interstitial hydrogen near the SiO₂-on-Si₀.₇₅Ge₀.₂₅(001) interface, Si₀.₇₅Ge₀.₂₅ strained to Si (3.9 Å into the Si0.75Ge0.25 from interface 2, bonded to 2 Si at charge +1, bonded to 1 Si at charge -1) was studied in HSE06 (remark: one site in one model; a metastable level; this method missed its lab check), where its E_T,vert(+1→0) − E_V(Si₀.₇₅Ge₀.₂₅) equals 0.70 eV, its Franck-Condon relaxation energy in charge state 0 after the vertical transition from +1 equals 0.12 eV, its E_T,vert(0→+1) − E_V(Si₀.₇₅Ge₀.₂₅) equals 0.44 eV, its Franck-Condon relaxation energy in charge state +1 after the vertical transition from 0 equals 0.15 eV and its mass-weighted distortion ΔQ (+1/0) equals 1.6 amu^½ Å.